We ran DFT-r2SCAN on D1a TiCu4 and found that its density is 8.15 g/cm³, its energy above the lowest-energy combination of other phases is 7 meV atom⁻¹, its cohesive energy (E_coh) is 4.14 eV/atom and its total DOS at the Fermi energy is 0.42 per eV per atom.
When Ti3NbO (space group Pm-3m, cubic) is calculated with DFT-r2SCAN, the mean atomic volume is 14.4 Å^3/atom.
When the (100) Y2Sc3Rh2 surface (space group C2/c, monoclinic) is calculated with DFT-r2SCAN, the work function is 2.84 eV.
When the (103) Ti2VC3 surface (space group Immm, orthorhombic) is calculated with DFT-r2SCAN, the work function is 4.10 eV.
We ran the study of adsorption in HSE06+D4 (starting from r2SCAN's structures) on the (110) zinc-blende ZnPo surface and found that its oxygen adsorption energy E_ads at the HSE06-D4 level is 2.05 eV, its sulfur adsorption energy E_ads at the HSE06-D4 level is 0.34 eV and its oxygen adsorption energy minus sulfur adsorption energy using HSE06 with the D4 dispersion correction is 1.708 eV.
We ran DFT-r2SCAN on NaScS2 (space group R-3m, rhombohedral) and found that its enthalpy of formation is -2.03 eV/atom.
When BaIn4 (space group I4/mmm) is calculated with DFT-r2SCAN, the density is 6.53 g/cm³, the energy above the lowest-energy combination of other phases is -54 meV atom⁻¹, the cohesive energy (E_coh) is 2.84 eV/atom and the total DOS at the Fermi energy is 0.19 per eV per atom.
We ran DFT-r2SCAN on a neutral O vacancy in AgZn2BO4 (space group I-42m) and found that its net magnetic moment of the vacancy supercell relative to the pristine supercell is 0.00 μ_B.